compound	space group	case	theory	remark	result
hydroxylated monoclinic HfO2(-111), with 2.3 terminal OH and 2.3 bridging OH per nm², after replacing 1.5 OH per nm² by F	-	reaction OH(surface) + 1/2 F2(g) → F(surface) + 1/2 O2(g) + 1/2 H2(g), 1.31 nm² cell	r2SCAN+rVV10	not checked against measurements	mean reaction energy (from zero up to this coverage) -0.90 eV
gaseous fluorotrimethylsilane (SiMe3F)	-	C atom (bonded to 3 H and Si; one of 3 alike), in the isolated-molecule limit	r2SCAN ΔSCF on r2SCAN+rVV10 geometries	-	core-level C 1s binding energy (from the vacuum level, calibrated to one measured line) 290.13 eV; core-level C 1s binding-energy shift (relative to C bonded to 4 H in gaseous CH4) -0.71 eV; initial-state part of the C 1s shift (relative to C bonded to 4 H in gaseous CH4) 0.02 eV; final-state (screening) part of the C 1s shift (relative to C bonded to 4 H in gaseous CH4) -0.73 eV
gas-phase reaction SiMe3(NiPr2) → SiMe3 + NiPr2	-	-	a collision-limit estimate on ωB97M-V//PBE0-D3(BJ)	not checked against measurements	log10 of an upper bound on the high-pressure rate constant in s⁻¹ (200 °C) -23.0; log10 of an upper bound on the high-pressure rate constant in s⁻¹ (300 °C) -15.5; log10 of an upper bound on the high-pressure rate constant in s⁻¹ (400 °C) -10.3
gas-phase dissociative ionization e⁻ + Ti(iPr)Cl3 → Ti(iPr)Cl2 + Cl⁺ + 2 e⁻	-	-	r2SCAN-D4//ωB97X-D3(BJ)	not checked against measurements	thermochemical threshold energy at 0 K 17.54 eV
gaseous ScCl(SMe)	-	name: chloro(methanethiolato)scandium	ωB97M-V//ωB97X-D3(BJ)	not checked against measurements	adiabatic ionization energy 6.51 eV
Rh	Fm-3m	Se on Rh's site at the top of the slip by 1/6[11-2] on (111)	RPBE on r2SCAN geometries	not checked against measurements	segregation energy (on the site nearest the fault plane, negative if bound) -0.293 eV
gaseous NiCl2(cod)⁺	-	rearranged, cation of: dichloro(1,5-cyclooctadiene)nickel	ωB97M-V//ωB97X-D3(BJ)	spin-contaminated	ground-state spin multiplicity 2
an O vacancy holding one H in amorphous InGaZnO4 of low density (5.24 g/cm³)	-	mean over 5 sites with 1 In + 1 Ga + 1 Zn around the site, Fermi level at the conduction band minimum, against ½O2 and ½H2	HSE06	a learned potential made the glass; not checked against measurements; some of its traps are shallow in r2SCAN, and may ionise in a larger cell	formation energy (charge -1) 3.98 eV